## amorphous Al2O3 with a surface F density of 7.2 nm⁻², reaction [C6H7N]* + MoCl5 → [C6H7N]·MoCl5 at a full inhibitor layer of aniline (bound by aniline → aniline*; 0.9 per nm²), surface cell area 1.11 nm²
r²SCAN+rVV10 results
remark: one patch of a glass that a learned potential made; the slab has a lower form
d_TS(Mo–N), reacting atoms: 2.76 Å
d_TS(N–Al), reacting atoms: 2.65 Å